With DFT-HSE06, we obtain for La2CoGaSb (P4/mmm, tetragonal) a mean density of states in a window of roughly ±0.2 eV centred on E_F of 0.436 states/eV per atom. With r2SCAN+SOC, we obtain for MgZnGeS4 (I-4, tetragonal) (uniaxial ε_[110] = +2.4%, ε_⊥ = 0) an energy difference ΔE with respect to the unstrained lattice of 3.241 meV atom⁻¹ and a uniaxial stress σ (positive in tension) of 1.942 GPa. With AM05, we obtain for MgAl5 (P-62m, hexagonal) (remark: doubtful) a mean density of states in a window of roughly ±0.2 eV centred on E_F of 0.420 states/eV per atom. Calculations on YTi2N3 (P-3m1, trigonal) (fixed YZr2N3 cell) with PBEsol+DMFT yield a largest persistent d-electron local moment in the paramagnet of 0.134 μB, a max. instantaneous d moment of 1.409 μB and a quasiparticle mass renormalization of 1.240. With rSCAN, we obtain for TaNbC2 (Pmmn, orthorhombic) a mean density of states in a window of roughly ±0.2 eV centred on E_F of 0.316 states/eV per atom. Calculations on hcp titanium ((10-10) in-plane biaxial strain of -1.2%) with AM05 yield a mean density of states in a window of roughly ±0.2 eV centred on E_F of 1.147 states/eV per atom, an average v_F of 2.669 10⁵ m/s, an energy difference ΔE with respect to the unstrained lattice of 3.737 meV atom⁻¹ and a half-trace of the in-plane stress tensor (compression negative) of -2.279 GPa. With DFT-r2SCAN, we obtain for θ-Al2O3 (C2/m) (+2% biaxial strain in the (001) plane) a softest optical mode frequency at q = 0 (negative if unstable) of 196.6 cm⁻¹, a ⟨ε_∞⟩ of 2.985 and a polarization-averaged long-wavelength refractive index of 1.728. Measurements on unstrained Al2O3 (phase not stated) find an electronic permittivity of 3.13 (square of refractive index) and a refractive index of 1.77 (artificial alumina, 99.98% pure). With PET-OMat-S+D3(BJ) (machine-learned potential), we obtain for Ga5AlN2P4 (P3m1) (remark: without LO-TO splitting) a highest-frequency Γ mode without LO–TO splitting of 605 cm⁻¹. Calculations on c-Zr3N4 (I-43d) with PET-OMat-S (machine-learned potential) yield a softest optical mode frequency at q = 0 (negative if unstable) of 120.2 cm⁻¹. With HISS+SOC, we obtain for Rb2InBiI6 (R-3, rhombohedral) (remark: doubtful: the gap is so narrow that the bands may be crossed or inverted) a theoretical E_g (direct) of 0.119 eV. Calculations on Ba2Cu3O5 (Cmmm, orthorhombic) with vdW-DF-cx yield a theoretical bandgap energy of 0.00 eV. Calculations on CaMg2P2 (P-3m1) with PET-MAD-S 1.6 (machine-learned potential) yield an E_f of -1.15 eV atom⁻¹. With DFT-r2SCAN, we obtain for RbLiTeCl6 (P312, trigonal) an electron effective mass of 1.87 m_0. With DFT-r2SCAN, we obtain for PdCuAl2 (Fm-3m, cubic) an E_f of -0.57 eV atom⁻¹. Calculations on Pd2P (Fm-3m) with DFT-PBEsol yield a mean density of states in a window of roughly ±0.2 eV centred on E_F of 0.683 states/eV per atom, an average v_F of 5.666 10⁵ m/s, a Hill shear modulus of 41.09 GPa, a VRH-averaged elastic modulus E of 114.7 GPa, an elastic constant C11 of 231.4 GPa and an elastic constant C12 of 158.2 GPa. Calculations on InGa3Te3S (P3m1, trigonal) (at 1.5 GPa) with rVV10 yield an average volume per atom of 29.2 Å³ per atom. With N12, we obtain for chalcopyrite silver gallium sulfide (uniaxial ε_[001] = +1.5%, ε_⊥ = 0) a theoretical bandgap energy of 1.39 eV. In the lab, unstrained AgGaS2 (chalcopyrite, I-42d) shows a band gap of 2.75 eV. With DFT-r2SCAN, we obtain for Zn2SnS4 (I-4, tetragonal) an E_f of -0.75 eV atom⁻¹. Calculations on Cu10CoNi (I4/mmm, tetragonal) with DFT-r2SCAN yield a magnetic moment of 0.21 μ_B/atom. Calculations on FrPbF3 (R3c) with DFT-HSE06 yield an average volume per atom of 23.4 Å³ per atom. Calculations on HfZrGe2O8 (I-4m2, tetragonal) ((100) in-plane biaxial strain of -3%) with DFT-r2SCAN yield an average volume per atom of 11.2 Å³ per atom. With DFT-r2SCAN, we obtain for Sc3HfSn2C2 (P3m1, trigonal) a length of lattice vector a of 3.363 Å, a unit-cell parameter c of 14.68 Å, a mass per unit volume of 6.639 g/cm^3 and an avg. NN distance r_NN of 2.490 Å. With DFT-PBEsol, we obtain for Y2CoGe3 (Cm, monoclinic) an E_f of -0.72 eV atom⁻¹. Calculations on Fe5In (P-3m1, trigonal) with DFT-PBEsol yield a mean density of states in a window of roughly ±0.2 eV centred on E_F of 0.687 states/eV per atom, a spin polarization near the Fermi level of -18.18 %, a Hill shear modulus of 66.35 GPa, a VRH-averaged elastic modulus E of 175.6 GPa, an elastic constant C11 of 314.6 GPa and an elastic constant C12 of 123.9 GPa.